DFT results

Compound & Symmetry & Method & Width of the hyperbolic frequency range [eV] & Interband ε$_{2}$ averaged over 800–2500 nm \\
\hline
Ca$_{6}$Pd$_{5}$Zn & Immm, orthorhombic & r2SCAN meta-GGA & 0.00 & 36 \\
PtTiZn & P6$_{3}$/mmc, hexagonal & r2SCAN meta-GGA & 0.00 & 53 \\